[r2SCAN+rVV10] dimerized silicon (100)-(2×1) with one Si–H bond per dimer atom, reaction Si-H* + WCl5 → Si-WCl4* + HCl (ligand exchange on a hydrogen-ended surface), simulation cell of area 1.18 nm²: final length of the W-Si bond formed in the reaction = 2.47 Å